DFT results

* (11-20)-oriented hexagonal molybdenum phosphide surface, d$_{slab}$ = 11.3 Å: PET-OMAD-S (machine-learned potential) γ$_{surf}$ 2.54 J/m^2
* (001)-oriented In$_{2}$YN$_{3}$ surface [Immm, no. 71], d$_{slab}$ = 19.9 Å: PBEsol (remark: doubtful: it includes the strain energy of another functional's geometry) γ$_{surf}$ 2.18 J/m^2
* (110)-oriented SnTiS$_{4}$ surface [Imma, no. 74], d$_{slab}$ = 7.6 Å: PBEsol γ$_{surf}$ 0.37 J/m^2
* (0001)-oriented hcp copper surface [P6$_{3}$/mmc, no. 194], d$_{slab}$ = 6.4 Å: PET-OMat-S (machine-learned potential) γ$_{surf}$ 1.41 J/m^2 [experimental value: Cu (Fm-3m): mean surface energy 1.725 J/m²]
* (010)-oriented Al$_{2}$Ga$_{2}$P$_{3}$As surface [Cm, no. 8], d$_{slab}$ = 3.9 Å: PBE γ$_{surf}$ 0.56 J/m^2
* (11-20)-oriented Al$_{2}$AgNi surface [R3m, no. 160], d$_{slab}$ = 4.3 Å: PBE γ$_{surf}$ 1.14 J/m^2
* (100)-oriented AuZnGe$_{2}$ surface [Pmn2$_{1}$, no. 31], d$_{slab}$ = 4.0 Å: revPBE (remark: doubtful: it includes the strain energy of another functional's geometry) γ$_{surf}$ 0.41 J/m^2
* pyrite-type PtSb2 [Pa-3], (111) surface, 3.7 Å film: r2SCAN (remark: doubtful: it includes the strain energy of another functional's geometry) γ$_{surf}$ 0.64 J/m^2
* (11-20)-oriented HgCdSSe surface [P3m1, no. 156], d$_{slab}$ = 6.3 Å: LDA γ$_{surf}$ 0.37 J/m^2
* (100)-oriented strontium monosilicide surface [Cmcm, no. 63], d$_{slab}$ = 7.1 Å: PBE+D4 (remark: doubtful: it includes the strain energy of another functional's geometry) γ$_{surf}$ 1.07 J/m^2
* (010)-oriented NiPdFe surface [Imm2, no. 44], d$_{slab}$ = 5.3 Å: MACE-MPA-0 (machine-learned potential) γ$_{surf}$ 1.98 J/m^2
* (100)-oriented Zn$_{3}$SSe$_{2}$ surface [Cmc2$_{1}$, no. 36], d$_{slab}$ = 17.6 Å: rSCAN (remark: doubtful: it includes the strain energy of another functional's geometry) γ$_{surf}$ 0.39 J/m^2
* (001)-oriented orthorhombic lanthanum indate surface [Pnma, no. 62], d$_{slab}$ = 5.8 Å: PBE γ$_{surf}$ 0.90 J/m^2
* (100)-oriented WGeSi surface [I4mm, no. 107], d$_{slab}$ = 9.8 Å: r2SCAN (remark: doubtful: it includes the strain energy of another functional's geometry) γ$_{surf}$ 2.46 J/m^2
* (110)-oriented IrMnB$_{4}$ surface [Pmm2, no. 25], d$_{slab}$ = 7.3 Å: PET-OMat-S (machine-learned potential) γ$_{surf}$ 1.77 J/m^2
* (0001)-oriented rhombohedral lanthanum oxyfluoride surface, d$_{slab}$ = 13.4 Å: PBEsol+D3(BJ) γ$_{surf}$ 1.31 J/m^2
* (11-20)-oriented WHfN$_{2}$ surface [P-6m2, no. 187], d$_{slab}$ = 5.8 Å: r2SCAN γ$_{surf}$ 2.68 J/m^2
* (110)-oriented fcc nickel surface, d$_{slab}$ = 3.7 Å: PBEsol γ$_{surf}$ 2.69 J/m^2 [experimental value: Ni (Fm-3m): mean surface energy 1.73 J/m²]
* (11-20)-oriented AlGa$_{2}$In$_{2}$As$_{5}$ surface [R3m, no. 160], d$_{slab}$ = 4.2 Å: PET-MAD-S 1.6 (machine-learned potential) γ$_{surf}$ 0.52 J/m^2
* (010)-oriented Zn$_{5}$S$_{4}$Se surface [Cm, no. 8], d$_{slab}$ = 3.8 Å: PET-OMAD-S (machine-learned potential) γ$_{surf}$ 0.40 J/m^2
* (0001)-oriented β-silicon nitride surface, d$_{slab}$ = 4.4 Å: PET-MAD-S 1.6+D3(BJ) (machine-learned potential) γ$_{surf}$ 3.34 J/m^2 [experimental value: Si3N4 (phase not stated): mean surface energy 1.8 J/m² (clean powder surface)]
* (10-10)-oriented GaYMg surface [P-62m, no. 189], d$_{slab}$ = 18.5 Å: PET-OMAD-S (machine-learned potential) γ$_{surf}$ 1.28 J/m^2
* Au [Fm-3m], (001) surface, 6.1 Å film: EAM (force field) γ$_{surf}$ 1.24 J/m^2 [experimental value: Au (Fm-3m): mean surface energy 1.41 J/m² (at melting point, in vacuum, zero creep)]
* (100)-oriented FeLiP surface [P4/nmm, no. 129], d$_{slab}$ = 7.3 Å: PBEsol (remark: doubtful) γ$_{surf}$ 1.86 J/m^2